DFT results

r2SCAN+rVV10 with HSE06 band edges predicts that ZrSeS/antimonene bilayer (remark: unreliable, as it has next to no gap) has a CBM of ZrSeS relative to antimonene of -1.27 eV.
r2SCAN+rVV10 with HSE06 band edges predicts that PtTe2 on PtS2 has a CBM of PtTe2 relative to PtS2 of 0.186 eV.
r2SCAN+rVV10 with HSE06 band edges gives PtTeSe/SnS bilayer a CBM of PtTeSe relative to SnS of -1.12 eV.
r2SCAN+rVV10 with HSE06 band edges predicts that Mo0.5W0.5Te2 on HfSe2 has a CBM of Mo0.5W0.5Te2 relative to HfSe2 of 1.03 eV.
r2SCAN+rVV10 with HSE06 band edges predicts that MgPSe3/In2Se3-oct bilayer has a CBM of MgPSe3 relative to In2Se3-oct of 1.80 eV.
r2SCAN+rVV10 with HSE06 band edges predicts that Mo0.25W0.75Te2 on WSSe has a CBM of Mo0.25W0.75Te2 relative to WSSe of -0.295 eV.
r2SCAN+rVV10 with HSE06 band edges gives MoS2/CdPSe3 bilayer a CBM of MoS2 relative to CdPSe3 of -0.280 eV.
r2SCAN+rVV10 with HSE06 band edges gives MgI2 on ZrNI a CBM of MgI2 relative to ZrNI of 1.70 eV.
r2SCAN+rVV10 with HSE06 band edges predicts that PtTeSe/Sb2Te2Se bilayer has a CBM of PtTeSe relative to Sb2Te2Se of 0.0680 eV.
r2SCAN+rVV10 with HSE06 band edges predicts that CF/MoS2 bilayer has a CBM of CF relative to MoS2 of 0.107 eV.
r2SCAN+rVV10 with HSE06 band edges predicts that HfSe3/PtS2 bilayer has a CBM of HfSe3 relative to PtS2 of -0.426 eV.
r2SCAN+rVV10 with HSE06 band edges gives CaI2/ZrSe2 bilayer a CBM of CaI2 relative to ZrSe2 of 2.45 eV.
r2SCAN+rVV10 with HSE06 band edges predicts that MoSe2/WSSe bilayer has a CBM of MoSe2 relative to WSSe of -0.494 eV.
r2SCAN+rVV10 with HSE06 band edges gives Mg(OH)2/SnSb2Te4 bilayer a CBM of Mg(OH)2 relative to SnSb2Te4 of 3.37 eV.
r2SCAN+rVV10 with HSE06 band edges gives HfNBr/BiOBr bilayer a CBM of HfNBr relative to BiOBr of 0.832 eV.
r2SCAN+rVV10 with HSE06 band edges gives InSe/PtSe2 bilayer a CBM of InSe relative to PtSe2 of 0.0510 eV.
r2SCAN+rVV10 with HSE06 band edges gives HfSe2/MoTeSe bilayer a CBM of HfSe2 relative to MoTeSe of -0.555 eV.
r2SCAN+rVV10 with HSE06 band edges predicts that W0.25Mo0.75Te2/MoTeSe bilayer has a CBM of W0.25Mo0.75Te2 relative to MoTeSe of 0.429 eV.
r2SCAN+rVV10 with HSE06 band edges predicts that Bi2Se3 on SiH has a CBM of Bi2Se3 relative to SiH of -2.76 eV.
r2SCAN+rVV10 with HSE06 band edges gives PbI2 on BiOI a CBM of PbI2 relative to BiOI of 0.503 eV.
r2SCAN+rVV10 with HSE06 band edges predicts that CdPSe3 on Bi2Te3 has a CBM of CdPSe3 relative to Bi2Te3 of 1.13 eV.
r2SCAN+rVV10 with HSE06 band edges predicts that AlOCl/SnS bilayer has a CBM of AlOCl relative to SnS of 1.51 eV.
r2SCAN+rVV10 with HSE06 band edges gives Mo0.5W0.5Se2 on PtSeTe a CBM of Mo0.5W0.5Se2 relative to PtSeTe of 0.0889 eV.
r2SCAN+rVV10 with HSE06 band edges gives W0.5Mo0.5Se2/HfSSe bilayer a CBM of W0.5Mo0.5Se2 relative to HfSSe of 1.08 eV.